Within r2SCAN, Na3Np2ZrS6 (C2/m) is found to have an atomic volume of 22.7 A^3/atom.